| Compound | Symmetry | Functional | Result |
|---|---|---|---|
| TlSbP2Se6 | P2_1, no. 4 | r²SCAN+rVV10 | indirect exciton binding energy including ionic screening 0.0419 eV; binding energy of the lowest excitonic state corrected for screening by lattice polarisation 0.0419 eV; phonon-screened radius of the lowest exciton 11.0 Å; phonon energy at which the cumulative ionic screening reaches 90% of its total 27 meV; fraction of the lowest exciton's binding energy lost to lattice screening 50 %; direct-exciton binding energy Eb divided by the energy ħω of the highest polar modes 1.87 |
| Tl3BiF6 | R3, no. 146 | Pollmann-Büttner model on r²SCAN+rVV10, with the ions' screening, across the indirect gap | indirect exciton binding energy including ionic screening 0.4094 eV |
| SrCaO2 | R-3m, no. 166 | r²SCAN+rVV10 | indirect exciton binding energy including ionic screening 0.1138 eV; binding energy of the lowest excitonic state corrected for screening by lattice polarisation 0.1138 eV; phonon-screened radius of the lowest exciton 6.3 Å; fraction of the lowest exciton's binding energy lost to lattice screening 69 %; phonon energy at which the cumulative ionic screening reaches 90% of its total 65 meV |
| CsTlI2 | P4/mmm | r²SCAN+rVV10 | indirect exciton binding energy including ionic screening 0.1099 eV; binding energy of the lowest excitonic state corrected for screening by lattice polarisation 0.1099 eV; phonon-screened radius of the lowest exciton 8.4 Å; phonon energy at which the cumulative ionic screening reaches 90% of its total 12 meV; fraction of the lowest exciton's binding energy lost to lattice screening 45 %; direct-exciton binding energy Eb divided by the energy ħω of the highest polar modes 6.28 |